[r²SCAN] alpha-Ti [P63/mmc], Mg substituting for Ti, 1 in 36: mean density of states in a window of roughly ±0.4 eV centred on EF = 1.111 states/eV per atom
[r²SCAN] tetragonal Fe4Pt5Ni [P4/mmm], substitutional zinc on the iron site (site 2 of 2), 25% Zn: mean density of states in a window of roughly ±0.4 eV centred on EF = 0.678 states/eV per atom, electron spin polarization in an energy window around EF = -57.49 %, M_tot per cell = 12.07 μ_B, largest on-site spin moment = 3.285 μ_B